formula	symmetry	case	functional	remark	result
Sc₆O	P3̄1m, #162	-3% axial strain in the [0001] direction	PBEsol	-	lowest optical phonon at the zone centre (negative if imaginary) 160.8 cm⁻¹
VRh₃Ga₂	P4/mmm, #123	-	HSEsol	-	lowest optical phonon at the zone centre (negative if imaginary) 90.73 cm⁻¹
TaTiC	Pmmn, #59	-	PBEsol	-	lowest optical phonon at the zone centre (negative if imaginary) 108.7 cm⁻¹
Ga₄AlAsP₄	R3m, #160	-	PBEsol	-	lowest optical phonon at the zone centre (negative if imaginary) 49.80 cm⁻¹; mean lattice thermal conductivity at 300 K 32.90 W/(m K); lattice thermal conductivity across the c axis at 300 K 38.56 W/(m K); mean lattice thermal conductivity at 300 K with a single isotope of each element 33.78 W/(m K)
NbPd₂	Immm, #71	at 2 GPa	r²SCAN	-	lowest optical phonon at the zone centre (negative if imaginary) 136.0 cm⁻¹
Ba₂RuZnO₆	Fm3̄m, #225	-1% axial strain in the [111] direction	r²SCAN	not the ground state	lowest optical phonon at the zone centre (negative if imaginary) 120.1 cm⁻¹
RbMgH₂F	P4/mmm, #123	-	PBEsol+D4	-	lowest optical phonon at the zone centre (negative if imaginary) 160.4 cm⁻¹; mean electronic relative permittivity 3.150; long-wavelength refractive index (mean over directions) 1.775; birefringence (extraordinary less ordinary index) -0.098
Hf₂GeN	P6₃/mmc, #194	-	r²SCAN	-	lowest optical phonon at the zone centre (negative if imaginary) 63.83 cm⁻¹